According to r2SCAN+rVV10, orthorhombic K2MnSe2 in Ibam (remark: not the ground state) has a calculated widest DOS gap near the Fermi level EF of 1.852 eV and a calculated energy gap between occupied and unoccupied states of 1.852 eV.

At the TASK level, WPd7 in I4/mmm shows an electronic density of states near the Fermi level (within about 0.4 eV) of 0.701 states/eV per atom.